Simulation summary

When Y<sub>2</sub>RhZn [Amm2, orthorhombic] is calculated with r2SCAN, the reflectance (450 nm) is 51 %, the reflectance (550 nm) is 55 %, the reflectance (633 nm) is 56 % and the reflectance (650 nm) is 57 %.